elpasolite cesium lithium yttrium bromide by LDA => volume 30.7 Å³ per atom
Ba2Ca2Au4As3P (Cm), at a pressure of 3 GPa by r2SCAN => lowest optical phonon at the zone centre (negative if imaginary) 53.31 cm⁻¹
MoRhAl (I4mm) by LDA => density of states within about 0.2 eV of the Fermi level 0.613 states/eV per atom, mean Fermi velocity 2.999 10⁵ m/s, Drude plasma energy (mean over directions) 3.722 eV, Drude plasma energy (in the basal plane) 4.140 eV, Drude plasma energy (along c) 2.699 eV, resistivity times mean free path, ρλ (mean over directions) 14.89 10⁻¹⁶ Ω m²
Ge5SSeTe3 (Cm), (001) in-plane biaxial strain of +1% by LDA => calculated band gap 0.40 eV
Cu2Co2PtNi (P4/mmm), +1% biaxial strain in the (001) plane by AM05 => volume 11.6 Å³ per atom
Sr2Mg3O5 (Immm) by PBEsol => formation energy -2.63 eV per atom
AgGa2Ge (P4/mmm), cell parameters taken from MgGa2Ge by WC (remark: doubtful) => mean Fermi velocity 11.57 10⁵ m/s
Cd3HgS2Se2 (R3m), (10-10) in-plane biaxial strain of +1% by PBEsol (remark: without LO-TO splitting) => highest zone-center phonon frequency 279 cm⁻¹
LiTcCl6 (C2/m) by rVV10 => bulk modulus 22 GPa
TaPt (P4/mmm) by HSE06 (remark: doubtful: it includes the strain energy of another functional's geometry) => formation energy -0.76 eV per atom
HfNbMo2N4 (P3m1) by r²SCAN+rVV10 => volume 10.5 Å³ per atom
α-germanium monotelluride (R3m), uniaxially strained by +1% along [1-100], zero transverse strain by r2SCAN => energy relative to the unstrained cell 0.787 meV/atom, uniaxial stress, positive in tension 0.895 GPa
InAlPAs (R3m), (0001) in-plane biaxial strain of +2% by PBEsol on HSE06 bands + spin-orbit coupling => electron mobility at 300 K (mean over directions) 2605 cm²/(V s), electron mobility at 300 K (in the strained plane, on average) 2798 cm²/(V s), electron mobility at 300 K (normal to the strained plane) 2219 cm²/(V s), hole mobility at 300 K (mean over directions) 137.6 cm²/(V s), hole mobility at 300 K (in the strained plane, on average) 67.84 cm²/(V s)
HfNbCN (P-6m2) by r2SCAN => volume 11.5 Å³ per atom
Hg2SSe (Pmm2) by PBEsol => volume 27.1 Å³ per atom
TaAu2Cu (P4mm) by r2SCAN => resistivity times mean free path, ρλ (along c) 15.26 10⁻¹⁶ Ω m²
barium monoaluminate (Ama2), (001) in-plane biaxial strain of -1% by MACE-MPA-0 (machine-learned potential) => energy relative to the unstrained cell 1.764 meV/atom, mean in-plane stress, positive in tension -1.864 GPa
BaPb3O4 (I4mm) by PBEsol => calculated smallest direct gap 2.046 eV
Pb3Hf2SnO9 (P3m1) by HSE06 => calculated smallest direct gap 4.206 eV
Sr2RuGa (R3m), at 3 GPa by r2SCAN => change in volume -9.473 %
LuScIn4S8 (C2/m), (010) plane strained biaxially by -3%, remaining dimensions unchanged by optB88-vdW => density of states within about 0.4 eV of the Fermi level 0.373 states/eV per atom
CuRhAl2 (P4/mmm) by r²SCAN-L => volume 13.2 Å³ per atom
laitakarite (Bi4Se3), (0001) in-plane biaxial strain of +3% by vdW-DF3-opt1 => lowest optical phonon at the zone centre (negative if imaginary) 27.25 cm⁻¹
Sn3TeS3Se2 (P3m1) by vdW-DF2 => formation energy -0.26 eV per atom
copper iron diselenide (P-4m2) by r²SCAN-L (remark: not the ground state; doubtful: it includes the strain energy of another functional's geometry) => formation energy -0.21 eV per atom
BaMnRhP2 (I-4m2) by AM05 => density of states within about 0.2 eV of the Fermi level 0.512 states/eV per atom
Sc2Te2Se (Cc) by optB86b-vdW => formation energy -1.36 eV per atom
AuGaO2 (R-3m), at a pressure of 5 GPa by MACE-MPA-0 (machine-learned potential) => volume 12.2 Å³ per atom
BaPd3Ga2 (P6/mmm) by PBEsol => bulk modulus 108 GPa
Al4NAs2P (P3m1) by PET-MAD-S 1.6 (machine-learned potential) (remark: without LO-TO splitting) => highest zone-center phonon frequency 726 cm⁻¹
Hf3ZrS8 (P2/m) by r2SCAN => formation energy -1.73 eV per atom
BaYPd2Al4 (Amm2) by r²SCAN+SOC => formation energy -0.65 eV per atom